Computed values

At the DFT-PBEsol level, tetragonal MnMoNbV (P4_2/mmc, tetragonal) (on the lattice of VWMoMn) shows a mean distance to the nearest neighbour of 2.607 Å and a mean distance from the Nb site to its 8 nearest neighbours of 2.607 Å.
At the DFT-r2SCAN level, tetragonal Al5Ti4Cu (P4/mmm, tetragonal) (+2.25% shear strain between [001] and [110]) shows a mean distance to the nearest neighbour of 2.717 Å, a shortest distance from Al to its first shell of neighbours of 2.535 Å and a longest distance from Al to its first shell of neighbours of 2.883 Å.
According to DFT-r2SCAN, monoclinic WAsS5 (C2/c, monoclinic) (on the lattice of WPS5) has a mean distance to the nearest neighbour of 2.231 Å and a mean distance from the As site to its 4 nearest neighbours of 2.201 Å.
According to DFT-PBEsol, 4H-ZnS (P63mc) (+2% uniaxial strain along [0001], other dimensions held) has a mean distance to the nearest neighbour of 2.333 Å, a shortest distance from Zn to its first shell of neighbours of 2.332 Å and a longest distance from Zn to its first shell of neighbours of 2.350 Å.
At the DFT-PBEsol level, hexagonal Mg3Fe2Ce (P6/mmm, hexagonal) (on the lattice of CeFe2Al3) (remark: doubtful) shows a mean distance to the nearest neighbour of 2.604 Å and a mean distance from the Mg site to its 8 nearest neighbours of 2.570 Å.
At the DFT-PBEsol level, monoclinic CuAg2FeO4 (P2/m, monoclinic) (+6.75% shear strain between [010] and [001]) shows a mean distance to the nearest neighbour of 1.937 Å, a shortest distance from O to its first shell of neighbours of 1.867 Å and a longest distance from O to its first shell of neighbours of 2.145 Å.
At the DFT-PBEsol level, tetragonal Pt4VGe3 (I4/mmm, tetragonal) (on the lattice of VRu4Ge3) shows a mean distance to the nearest neighbour of 2.565 Å and a mean distance from the Pt site to its 8 nearest neighbours of 2.592 Å.
According to DFT-PBEsol, trigonal Sn4Ir6Pd (P3m1, trigonal) (on the lattice of PdNi6Sn4) has a mean distance to the nearest neighbour of 2.510 Å and a mean distance from the Ir site to its first shell of neighbours of 2.731 Å.
According to DFT-r2SCAN, a sheet of Hg6TeS3Se2 (+1.6% biaxial strain in its plane) has a mean distance to the nearest neighbour of 2.556 Å, a height between the outermost atoms of 7.234 Å, a shortest distance from Te to its first shell of neighbours of 2.741 Å and a longest distance from Te to its first shell of neighbours of 2.772 Å.
At the DFT-r2SCAN level, Sr4TiGeO8 (Cmmm) (on the lattice of Sr4SiGeO8) shows a mean distance to the nearest neighbour of 2.046 Å and a mean distance from the Ti site to its 6 nearest neighbours of 1.932 Å.
At the DFT-r2SCAN level, CoCuInSb (P2/m) (on the lattice of CoAuInSb) shows a mean distance to the nearest neighbour of 2.653 Å and a mean distance from the Cu site to its 8 nearest neighbours of 2.732 Å.
According to r2SCAN+rVV10, Ti2SnS3Se3 (P3m1) (on the lattice of Hf2SnS3Se3) has a mean distance to the nearest neighbour of 2.564 Å and a mean distance from the Ti site to its 6 nearest neighbours of 2.567 Å.
At the DFT-r2SCAN level, tetragonal Bi2CuAgBa (P4/nmm, tetragonal) (on the lattice of BaAgCuSb2) shows a mean distance to the nearest neighbour of 2.874 Å and a mean distance from the Bi site to its first shell of neighbours of 2.781 Å.
According to DFT-r2SCAN, ZrIrCo (Imma) (-1.5% biaxial strain in the (010) plane, other dimensions held) has a mean distance to the nearest neighbour of 2.580 Å, a shortest distance from Co to its first shell of neighbours of 2.419 Å and a longest distance from Co to its first shell of neighbours of 2.488 Å.
At the DFT-HSE06 level, trigonal TlSrO6Br (P312, trigonal) (on the lattice of SrTlO6I) (remark: doubtful: two programs disagree under PBEsol) shows a mean distance to the nearest neighbour of 1.939 Å and a mean distance from the Br site to its 6 nearest neighbours of 1.796 Å.
According to DFT-r2SCAN, monoclinic Pb2SiTeSe3 (P2_1/m, monoclinic) (on the lattice of Ba2SiTeSe3) has a mean distance to the nearest neighbour of 2.495 Å and a mean distance from the Pb site to its 11 nearest neighbours of 3.616 Å.
According to DFT-r2SCAN, CrPt (Pmma) (-3% biaxial strain in the (001) plane, other dimensions held) has a mean distance to the nearest neighbour of 2.625 Å, a shortest distance from Pt to its first shell of neighbours of 2.625 Å and a longest distance from Pt to its first shell of neighbours of 2.749 Å.
At the DFT-r2SCAN level, rhombohedral AlInY3N5 (R3m, rhombohedral) (on the lattice of Sc3InAlN5) shows a mean distance to the nearest neighbour of 2.206 Å and a mean distance from the Y site to its 6 nearest neighbours of 2.279 Å.
According to DFT-r2SCAN, Sn2P2O7 (P21/c) (on the lattice of Cu2P2O7) has a mean distance to the nearest neighbour of 1.601 Å and a mean distance from the Sn site to its 4 nearest neighbours of 2.226 Å.
According to DFT-r2SCAN, tetragonal MnTiSb (P4/nmm, tetragonal) (+1.12% shear strain between [001] and [100]) has a mean distance to the nearest neighbour of 2.563 Å, a shortest distance from Sb to its first shell of neighbours of 2.628 Å and a longest distance from Sb to its first shell of neighbours of 3.110 Å.
According to DFT-r2SCAN, rhombohedral PtMnTe (R3m, rhombohedral) (-1.5% uniaxial strain along [1-100], other dimensions held) has a mean distance to the nearest neighbour of 2.706 Å, a shortest distance from Pt to its first shell of neighbours of 2.706 Å and a longest distance from Pt to its first shell of neighbours of 2.736 Å.
At the DFT-PBEsol level, rhombohedral ZrZnF6 (R-3m, rhombohedral) (on the lattice of CdZrF6) shows a mean distance to the nearest neighbour of 2.062 Å and a mean distance from the Zn site to its 6 nearest neighbours of 2.158 Å.
According to DFT-r2SCAN, HfMnCoRh (F-43m) (+1% uniaxial strain along [001], other dimensions held) has a mean distance to the nearest neighbour of 2.691 Å, a shortest distance from Hf to its first shell of neighbours of 2.691 Å and a longest distance from Hf to its first shell of neighbours of 2.691 Å.
At the DFT-PBEsol level, trigonal Cu3FeC6N6 (P-31m, trigonal) shows a mean distance to the nearest neighbour of 1.331 Å and a mean distance from the Cu site to its 2 nearest neighbours of 1.778 Å.
At the DFT-r2SCAN level, monoclinic TiZrSr2O6 (P2_1/c, monoclinic) (on the lattice of Sr2ZrSnO6) shows a mean distance to the nearest neighbour of 2.138 Å and a mean distance from the Ti site to its 6 nearest neighbours of 2.001 Å.
According to DFT-HSE06, wolframite TaInO4 (P2/c, monoclinic) (+1% biaxial strain in the (001) plane, other dimensions held) has a mean distance to the nearest neighbour of 1.970 Å, a shortest distance from O to its first shell of neighbours of 1.898 Å and a longest distance from O to its first shell of neighbours of 2.150 Å.
At the DFT-r2SCAN level, Mg4GaSn5 (P4/mmm) (+3% uniaxial strain along [110], other dimensions held) shows a mean distance to the nearest neighbour of 3.155 Å, a shortest distance from Ga to its first shell of neighbours of 3.156 Å and a longest distance from Ga to its first shell of neighbours of 3.383 Å.
At the DFT-PBEsol level, trigonal Ni2Co4Fe2Mn (P3m1, trigonal) (on the lattice of MnFe2Co4Pd2) (remark: doubtful) shows a mean distance to the nearest neighbour of 2.511 Å and a mean distance from the Ni site to its 12 nearest neighbours of 2.548 Å.
At the DFT-r2SCAN level, a two-dimensional crystal of Nb2PdTe6 shows a mean distance to the nearest neighbour of 2.722 Å, a height between the outermost atoms of 4.235 Å, a lattice constant a of 3.597 Å, a lattice constant b of 20.28 Å and a mean distance from the Te site to its 3 nearest neighbours of 2.802 Å.
At the DFT-HSE06 level, tetragonal MgHg2STe2 (I-4m2, tetragonal) (+1% biaxial strain in the (110) plane, other dimensions held) shows a mean distance to the nearest neighbour of 2.719 Å, a shortest distance from S to its first shell of neighbours of 2.643 Å and a longest distance from S to its first shell of neighbours of 2.643 Å.
According to r2SCAN+D3(BJ), rhombohedral YOI (R-3m, rhombohedral) (+2.4% biaxial strain in the (0001) plane, other dimensions held) has a mean distance to the nearest neighbour of 2.524 Å, a shortest distance from I to its first shell of neighbours of 3.147 Å and a longest distance from I to its first shell of neighbours of 3.147 Å.
At the DFT-PBEsol level, tetragonal AgPt2Fe (P4/mmm, tetragonal) (on the lattice of FePt2Zn) shows a mean distance to the nearest neighbour of 2.601 Å and a mean distance from the Ag site to its 12 nearest neighbours of 2.764 Å.